Simulation summary

r2SCAN predicts that GaAl$_{2}$Pd$_{3}$Zr$_{3}$ (space group Ama2) has an energy relative to the Amm2 ordering with 33% unlike pairs of 2.448 meV/atom.